Simulation summary

| Compound | Space group | Theory | E$_{f}$ [eV per atom] | measured |
|---|---|---|---|---|
| YBF | P-3m1 | r²SCAN+rVV10 | -2.21 | - |
| BaMg$_{2}$F$_{6}$ | C2/m | DFT-r2SCAN | -3.91 | - |
| LaRhSi | P213 | DFT-PBEsol | -0.96 | - |
| La2OsZn | Fm-3m | r²SCAN+rVV10 | -0.10 | - |
| Cu2ZrSn | P63/mmc | DFT-r2SCAN | -0.31 | - |
| Pb$_{2}$(BO$_{3}$)I | P321 | HSE06+D3 | -1.59 | - |
| Na$_{2}$HfF$_{6}$ | P$\bar{1}$ | DFT-r2SCAN | -3.65 | - |
| Na$_{2}$ErI$_{4}$F | Immm | DFT-r2SCAN | -1.96 | - |
| Ti4Ge2N3 | P63/mmc | DFT-r2SCAN | -1.39 | - |
| TaVO$_{4}$F$_{2}$ | P2$_{1}$ | DFT-r2SCAN | -2.85 | - |
| Sr3SnSe4 | Pmm2 | DFT-r2SCAN | -1.88 | - |
| DyMgCo$_{3}$Ni | R3m | DFT-r2SCAN | -0.16 | - |
| La2MgIr | Fm-3m | DFT-PBE | -0.29 | - |
| LiMg$_{6}$Zn$_{2}$ScO$_{10}$ | C2/m | DFT-r2SCAN | -2.73 | - |
| ScAl$_{6}$ | Cmmm | DFT-r2SCAN | -0.25 | - |
| ScZrNi2Pb2 | P-4m2 | DFT-r2SCAN | -0.47 | - |
| KTlCo$_{2}$O$_{4}$ | I$\bar{4}$ | r²SCAN+U | -1.17 | - |
| Pb$_{2}$OS | P4/nmm | r²SCAN+rVV10 | -0.91 | - |
| Pb$_{3}$Mg$_{4}$TiO$_{12}$ | P1 | r²SCAN+rVV10 | -2.19 | - |
| TiSnO$_{4}$ | Cmmm | r²SCAN+rVV10 | -2.64 | - |
| ThIF$_{3}$ | Pnma | r²SCAN+rVV10 | -3.67 | - |
| Mg2(PO4)(OH) | Pnma | DFT-r2SCAN | -2.59 | - |
| scheelite-type BaMoO$_{4}$ | - | DFT-r2SCAN | -2.76 | formation enthalpy = -370 kcal/mol, or -2.67 eV/atom (298 K) |
| RaUN2 | R-3m | DFT-r2SCAN | -1.18 | - |
| ordered Ba$_{0.75}$Ca$_{0.25}$Tb$_{2}$PdO$_{5}$ | I4 | DFT-HSE06 | -2.78 | - |
| Pt$_{3}$Sn | I4/mmm | DFT-r2SCAN | -0.30 | Pt3Sn (phase not stated): formation enthalpy = -200 kJ/mol |
| PrPdP | P63/mmc | DFT-r2SCAN | -1.38 | - |
| LuThSb | I4/mmm | r²SCAN+rVV10 | -0.76 | - |
| K2NiF4-type Sr$_{2}$FeO$_{4}$ | - | r²SCAN+U | -2.52 | - |
| Pd$_{3}$ThTe$_{4}$ | Pm$\bar{3}$n | r²SCAN+rVV10 | -0.65 | - |
| Th10Sn7 | P-31m | DFT-PBE | -0.53 | - |
| Li$_{4}$(SO$_{4}$)S | C2 | DFT-r2SCAN | -1.82 | - |